Task: estimate the HSEsol result for HgCdSeS (R3m).
Answer: magnetic moment per atom 0.0 μB per atom

Q: What does r2SCAN+U give for Ag2MoO4 (Fd-3m)?
A: The magnetic moment per atom is 0.0 μB per atom.